Task: estimate the r2SCAN+rVV10 result for silicon arsenide in No. 36.
Answer: layer thickness between outermost nuclei 4.80 Å, layer spacing in the crystal 7.10 Å and shortest contact between layers 3.79 Å

Q: What does r2SCAN+rVV10 give for Ba2Rh2SnSi in No. 99?
A: The layer thickness between outermost nuclei is 5.76 Å, the layer strain when freed is 0.0 %, the layer spacing in the crystal is 9.83 Å and the shortest contact between layers is 4.95 Å.

Task: estimate the r2SCAN+rVV10 result for C2H5ClZn in Pbca.
Answer: layer thickness between outermost nuclei 10.36 Å, layer spacing in the crystal 10.63 Å and shortest contact between layers 2.35 Å

Q: What does r2SCAN+rVV10 give for RaPb2P2 in No. 166?
A: The layer thickness between outermost nuclei is 7.12 Å, the layer strain when freed is -1.5 %, the layer spacing in the crystal is 9.70 Å and the shortest contact between layers is 3.66 Å.